Compound; Symmetry; Method; Remark; Energy of formation [eV/atom]
Hf1 O1 Sc1; P4/nmm; DFT-PBEsol; -; -2.01
Ba1 Bi1 O6 Pb1 Ta1; Cm; SCAN+rVV10; -; -2.36
Ga2 In1 Pd4 Sc1; P4/mmm; MACE-MPA-0 (machine-learned potential); -; -0.68
Ga3 In1 N5 Sc1; Imm2; DFT-HSE06; -; -0.34
HfSiSe4; I41/amd; MACE-MPA-0 (machine-learned potential); -; -0.68
Cd1 K2 Se4 Si1; I-42m; rSCAN; doubtful: it includes the strain energy of another functional's geometry; -0.87
Bi1 F6 Ga1; R-3; r2SCAN+D3(BJ)-ATM; -; -2.73
Au2 Mo1 Ta1; Pmmm; DFT-PBEsol; -; 0.07
Ni3 Si3 Ti2 Zr1; P3m1; rSCAN; doubtful: it includes the strain energy of another functional's geometry; -0.83
O4 Sb1 Sc1; P21/c; DFT-r2SCAN; -; -2.56
SrZrPd2; P4/mmm; DFT-PBEsol; -; -0.59
O7 Sc2 V2; C2/m; SOGGA; -; -2.93